According to r2SCAN+rVV10, a freestanding (-111)-oriented monoclinic Hf0.5Zr0.5O2 (P21/c) thin film with a thickness of 5 cation layers (Hf and Zr in alternate planes, 2×1 cell, bare) (remark: not checked against measurements) has a surface energy (mean of both faces) of 1.43 J/m², an energy relative to the bulk monoclinic (P21/c) phase of 392.3 meV per cation and a magnitude of the difference between its faces' vacuum levels of 0.00 eV.

According to r2SCAN on r2SCAN+rVV10 geometries, a polar o-phase (Pca21) ZrO2 (100) film with 8 layers of metal ions and vacuum on both sides (polar axis c, with 2 × (O replaced by 2 F) on each face per 26 Å² cell) (remark: not checked against measurements) has a surface energy (mean of both faces, relative to the crystal and free HF and H2O at 0 K) of -1.24 J/m², an energy relative to the bulk monoclinic (P21/c) phase and free HF and H2O at 0 K of -199.0 meV per cation, an energy of the crystal that it was cut from relative to the bulk monoclinic (P21/c) phase of 50.0 meV per cation, an energy change from the bare film (per O replaced by 2 F, taking up HF and giving off H2O, negative if favorable) of -2.210 eV and a magnitude of the difference between its faces' vacuum levels of 0.00 eV.

According to PBEsol on r2SCAN+rVV10 geometries, a polar o-phase (Pca21) HfO2 (011) film with 8 layers of metal ions and vacuum on both sides (polar axis c, 1×2 cell, with 1 × (O²⁻ added on the positive face and O²⁻ taken off on the negative face) per 74 Å² cell) (remark: not checked against measurements) has a surface energy (mean of both faces) of 1.61 J/m², an energy relative to the bulk monoclinic (P21/c) phase of 525.6 meV per cation, an energy of the crystal that it was cut from relative to the bulk monoclinic (P21/c) phase of 60.0 meV per cation and a vacuum level at the polarization's positive face minus that at its negative face of -0.21 eV.